First-principles data

According to r²SCAN+rVV10 with HSE06 band edges, Ba on In's site in Ba3InSe4Br (I4/mcm) has a number of unpaired electrons per defect of charge +3 of 0.00, a number of unpaired electrons per defect of charge +1 of 0.00, a number of unpaired electrons per defect of charge 0 of 1 and a number of unpaired electrons per defect of charge -1 of 0.00. According to r²SCAN with HSE06 band edges, tungsten replacing molybdenum in Mo2O4(P2O7) (Pnma) (site 4c at -0.0 0.25 0.22) has a number of unpaired electrons per defect of charge +2 of 0.00, a number of unpaired electrons per defect of charge +1 of 1 and a number of unpaired electrons per defect of charge 0 of 0.00.